Computed values

Formula	System	Theory	Remark	Result
vacant Si site near the SiO2/Si(001) interface (structural model 2)	2.7 angstroms inside the silicon from interface 1	r2SCAN meta-GGA	one site in one model; one charge is only metastable; includes a wider rearrangement of the stack; the same calculation in HSE06 missed its lab check	transition level above valence band of Si (+1/0) -0.05 eV; transition level above valence band of Si (-1/-2) 0.93 eV
O vacancy near an interface of the Al-doped HfO2/SiO2 bilayer on Si(001)	0.5 Å into the amorphous SiO2 from interface 2, the first interface of SiO2 with HfO2	HSE06 hybrid DFT	one site in one model; one charge is only metastable; includes a wider rearrangement of the stack; this method missed its lab check	transition level above valence band of Si (+2/0) -0.35 eV; transition level above valence band of Si (+1/0) -1.44 eV
interstitial O near the HfO2/Si(001) interface	0.6 Å into the Si from interface 2, the lower (001) face of Si against HfO2, bonded to 2 Si at charge 0, bonded to 1 Hf + 1 Si at charge -2	r2SCAN meta-GGA	one site in one model; one charge is only metastable; includes a wider rearrangement of the stack; its rebonding leaves an atom further out short of a bond; the defect moves or rebonds away from this site; its depth differs with its charge; the same calculation in HSE06 missed its lab check	transition level above valence band of Si (0/-1) 1.33 eV; transition level above valence band of Si (-1/-2) 0.85 eV
interstitial H near the Si3N4/Si(001) interface	amorphous Si3N4 layer, 1.5 Å away from interface 2, bonded to 1 nitrogen when the charge is +1 and to 1 silicon when it is -1	TASK	one site in one model; a metastable level in HSE06; the H stays a proton, with its electrons on the stack's own atoms; its depth differs with its charge; the same calculation in HSE06 missed its lab check	transition level above valence band of Si (0/-1) 0.26 eV